Simulation summary

* clean InSb(110), reaction SiH4(g) → SiH3* + H* (dissociative adsorption; SiH3 goes to the Sb atom and H to the In atom) at two bonded surface atoms (bare In and bare Sb), 1.80 nm² cell: r2SCAN+rVV10 Si–Sb distance for the bond formed in the reaction, in the product 2.60 Å, H–In distance for the bond formed in the reaction, in the product 1.75 Å